Computed values

Ti4Cu3 (I4/mmm)
functional: MACE-MPA-0 (machine-learned potential)
lowest optical phonon frequency at Γ (imaginary shown as negative): 99.54 cm^-1

Ge6S3Se2Te (Cm, #8)
functional: PET-OMAD-S (machine-learned potential)
cell volume per atom: 21.8 A^3/atom

stannite-type Cu2ZnSnS4, under uniaxial strain of +2.25% in the [110] direction
functional: BEEF-vdW
energy difference ΔE with respect to the unstrained lattice: 2.421 meV/atom
uniaxial stress (tension positive): 1.713 GPa

CuAl5 (P-3m1, #164)
functional: r2SCAN
density of states N(E) averaged over approximately EF ± 0.2 eV: 0.385 states/eV per atom

C14H10Bi4 (P-1, #2)
functional: r2SCAN+D3(BJ)
remark: doubtful: the k-mesh, or the interpolation on it, may be too coarse
volumetric mass density: 4.504 g/cm^3
mean NN distance: 1.295 angstrom
cell parameter a: 6.426 angstrom
lattice parameter b: 7.881 angstrom
cell parameter along the c axis: 7.989 angstrom
⟨d⟩ from the Bi site to its 2 NNs: 2.546 angstrom

Ru5CoNi2 (I4/mmm, #139)
functional: OFR2
density of states N(E) averaged over approximately EF ± 0.2 eV: 1.114 states/eV per atom
spin polarization near the Fermi level: 1.71 %
largest atomic spin magnetic moment: 1.326 μB

SnPtS2Te2 (Imm2)
functional: r2SCAN
longest Sn–neighbour distance in the first coordination sphere: 2.915 angstrom

Fe3NiSi4 (R3, #146), external pressure of 2.5 GPa
functional: LAK
cell volume per atom: 11.0 A^3/atom

HNiTe2 (Pmn2_1, #31)
functional: r2SCAN+rVV10
remark: doubtful
optical extinction coefficient at a wavelength of 589 nm: 2.581

Ge5C7 (Cm, #8), biaxial ε∥ = -2.4%, (001) plane
functional: r2SCAN
longest C–neighbour distance in the first coordination sphere: 1.976 angstrom
strain perpendicular to the (001) plane: 1.953 %

ScCrC2 (P4/nmm)
functional: HSE06
remark: without LO-TO splitting
ω_max(Γ): 1201 cm^-1

Au8Ag (I4/mmm, #139), uniaxially strained by +1% along [110], zero transverse strain
functional: HISS
theoretical bandgap energy: 0.00 eV